Simulation summary

| crystal | space group | experiment | method | result |
|---|---|---|---|---|
| bromellite (beryllium oxide) | - | highest zone-centre phonon = 1097 cm⁻¹ (bromellite, Raman) | r2SCAN, harmonic | lowest zone-centre optical mode frequency calculated with r2SCAN (negative if imaginary) 340 cm-1; highest Γ-point phonon frequency without LO-TO splitting (r2SCAN) 897 cm-1; r2SCAN frequency of the softest cell-doubling mode (imaginary shown as negative) 240 cm-1; largest imaginary phonon frequency (r2SCAN, given as negative, 0 if none) 0 cm-1; highest phonon frequency calculated with r2SCAN 1112 cm-1; mode-averaged phonon frequency ω_avg from the r2SCAN meta-GGA 630 cm-1 |
| tetragonal Rb2S5Tl8 | I422 | - | DFT-HSE06 | calculated band gap E_g 0.73 eV |